Simulation summary

DFT-r2SCAN predicts that wurtzite GaN with B on 16.7% of the cation sites ((0001) film at +3% biaxial strain, one quasi-random Ga40B8N48 cell, single domain) (remark: not checked against measurements) has an e33 of 1.03 C/m2, an e31 of -0.01 C/m2, an e15 of 0.02 C/m2 and an effective thin-film piezoelectric coefficient e31,f of -0.25 C/m2.
PBE0-D3(BJ)/SMD//B3LYP-D4 gives the reaction GeF3-GeH3 + HF2⁻ (Ge-Ge cleavage, aqueous, Ge cluster model) (3 additional explicit water molecules, 1 M etchant, associative mechanism) (remark: this method missed its lab check) a Gibbs energy change ΔG for forming the prereaction complex from the separated reactants at 25 °C of 29.3 kJ mol⁻¹, a ΔG for forming the first intermediate, an adduct, from the separate reactants at 25 °C of 3.9 kJ mol⁻¹, a Gibbs energy change from the separated reactants to transition state 2 (formation of the Ge–F bond accompanied by hydrogen transfer) at 25 °C of 20.2 kJ mol⁻¹, a relative free energy at 25 °C of the adduct formed as the second intermediate, with the sum of the isolated reactants set to zero of 18.9 kJ mol⁻¹, a Gibbs energy of the third transition state relative to the separated reactants (Ge-Ge breaks, 25 °C) of 134.0 kJ/mol and a relative Gibbs energy of IM3 at 25 °C (bond broken, new group bound to the center, separated reactants = 0) of 117.6 kJ mol⁻¹.
r²SCAN+rVV10 predicts that GaMe2Cl adsorbed on hydroxylated α-Al2O3(0001), with 15.3 bridging OH per nm² (molecular adsorbate, areal density 0.73 nm⁻²) (remark: not checked against measurements; counts from the monomer, though the vapour can be largely dimers) has an E_ads (negative for stable adsorption) of -1.51 eV.
DFT-r2SCAN predicts that a Ga atom (bonded to 4 O; 3.15 Å from the defect) at an O vacancy holding one H (charge -1; as H on metal; the missing O was bonded to 1 In and 2 Zn; nearest metals Zn at 1.9 Å, In at 2.4 Å, Zn at 2.8 Å, Ga at 3.2 Å and Ga at 3.4 Å) in a-InGaZnO4 at a low density of 5.24 g/cm³ (remark: such values missed their lab check; a learned potential made the glass; metals trap two of the electrons, and in HSE06 such forms are almost never as stable as charge +1; the sign means little, as η is near 1) has a ⁷¹Ga quadrupolar coupling constant C_Q of -12.7 MHz and an electric-field-gradient (EFG) asymmetry η of 0.94.
scalar-relativistic PBE0 gives an isolated Ni⁰–As⁰ atom pair (lowest-energy state found, classical scattering from the repulsive branch, as a function of c.m. collision energy) (remark: not checked against measurements) a momentum transfer cross-section σmt at a collision energy of 100 eV of 3.55 Å², a momentum transfer cross-section σmt at a collision energy of 300 eV of 2.29 Å², a momentum transfer cross-section σmt at a collision energy of 1000 eV of 1.25 Å² and a momentum transfer cross-section σmt at a collision energy of 3000 eV of 0.631 Å².
r²SCAN-D4/SMD//B3LYP-D4 gives the aqueous cleavage of the Si-N bond of Si(NH2)2F-NH2 (a cluster model of silicon nitride) by HF2⁻ (3 further explicit waters, etchant at 1 mol/L, associative path) (remark: this method missed its lab check; the change with temperature is unreliable; ωB97M-V's Si-N barriers are far below those from measured etch rates) a log10 of the per-bond transition state theory rate in s⁻¹ at 80 °C in 1 M etchant of 6.8.
RPBE//rev-vdW-DF2 gives SiBr3N(CH3)2 adsorbed on Si-terminated hexagonal MoSi2(10-11) (remark: the same calculation in rev-vdW-DF2 missed its lab check) an adsorption energy (negative values indicate binding) of 0.35 eV and a ΔE_form against gas-phase CH4, NH3, SiH4, HBr and H2 of 0.28 eV.
HSE06//r²SCAN+rVV10 gives initially bare α-MoO3(010), after replacing 10.8 O per nm² by 2 F each (1.29 nm² cell) (remark: a rebuilt layer, which a real surface needn't reach; the slab may be too thin) a vacuum level shift relative to the unmodified surface, referenced to the electrostatic potential deep in the slab of -1.45 eV.
r²SCAN + harmonic transition-state theory gives diffusion of interstitial F in Al2Cu in I4/mcm (∥ [001] (fastest axis), P_HF = P_H2 = 1 bar, dilute behavior assumed, formation of compound phases excluded) (remark: not checked against measurements; beyond the dilute limit, so only a formal value) a log10 P (permeability in atoms/m/s, T = 100 °C) of 19.5 and a log10 P (permeability in atoms/m/s, T = 400 °C) of 18.7.
HSE06 ΔSCF on r²SCAN+rVV10 geometries predicts that a C atom (in C5H13O2Si; bonded to 2 H and 2 C) of the adsorbed product of the step Si-H* + Si(nPr)(OMe)3 → Si-Si(nPr)(OMe)2* + MeOH on Si(100)-(2×1), with one H on each dimer atom (coverage 0.85 per nm²) (remark: not checked against measurements; the product may have lower forms) has a core-level C 1s binding-energy shift (relative to C bonded to 2 H and 2 C in gaseous Si(nPr)(OMe)3) of -1.05 eV.
optB88-vdW//rev-vdW-DF2 predicts that the reaction Sc(acac)3* + H* → Sc(acac)2* + Hacac* on Al/Sc-terminated Al3Sc(111) (Hacac: acetylacetone (enol), acac: acetylacetonate) (remark: the same calculation in rev-vdW-DF2 missed its lab check; DFT didn't follow the whole path) has a reaction barrier referenced to the separately adsorbed reactants of 2.09 eV.
harmonic transition-state theory on RPBE//rev-vdW-DF2 predicts that CH3C(C)CHC(CH3)CH2O* → CH3C(C)CHC(CH3)CHO* + H* on Ru(10-11) has a log10 k_fwd (s⁻¹) at 200 °C of 8.8, a log10 k_fwd (s⁻¹) at 300 °C of 9.7, a log10 k_fwd (s⁻¹) at 400 °C of 10.3 and a log10 of the site-normalized backward rate constant in s⁻¹ at unit coverages, 300 °C of 2.0.
PBE0-D3(BJ) on r²SCAN+rVV10 geometries predicts that the reaction B-N + H2 → B-H + H-N of one molecule with one B-N bond in trigonally bonded (sp²) a-BN (at the bond giving the lowest saddle point located) (remark: barely checked against measurements; the glass is a bond-switching model; probably about 0.2 eV too low, to judge by coupled cluster on molecules; the H passes by way of another atom) has a barrier to reaction from the molecule's energetically most favourable state beside the bond of 0.31 eV.
DFT-PBEsol predicts that antipolar orthorhombic ZrO2 (Pbca) with 6.25 cat.% Y, 3.12 cat.% Ge and charge-compensating oxygen vacancies (1.56% of O sites) (fully relaxed, single Zr29Y2GeO63 SQS) (remark: not checked against measurements) has an energy relative to the polar o-phase (Pca2_1) of -5.3 meV per formula unit.
ωB97M-V/C-PCM//B3LYP-D4 gives the aqueous oxidation of the Si-Si bond of Si(OH)3-SiH3 (a cluster model of silicon) by H2O2 with H3O⁺ (3 extra waters included explicitly, relative to the preassociated etchant at 1 M, multistep oxidation path) (remark: this method missed its lab check; the change with temperature is unreliable) a log10(k_Eyring/s⁻¹) per bond at 80 °C with 1 mol/L pre-associated etchant of -2.3.
LC-ωPBE-D3(BJ)/SMD//B3LYP-D4 predicts that SiGe etching in water (cluster Ge(SiH3)(OH)2-SiH3, Ge-Si bond broken by 2 HF) (3 additional explicit water molecules, 1 M preassociated etchant, direct pathway without adduct formation) (remark: this method missed its lab check) has a Gibbs energy change ΔG for forming the prereaction complex from the separated reactants at 25 °C of 19.1 kJ mol⁻¹, a Gibbs free energy of the first transition state (Ge-F bond formation and Ge-Si bond cleavage) relative to the separated reactants at 25 °C of 166.7 kJ mol⁻¹, a relative free energy of the post-cleavage intermediate carrying a new group on its center (25 °C, sum of isolated reactants set to zero) of 158.3 kJ mol⁻¹ and a relative free energy of the product complex (PC) at 25 °C, with the sum of the isolated reactants set to zero of -3.2 kJ mol⁻¹.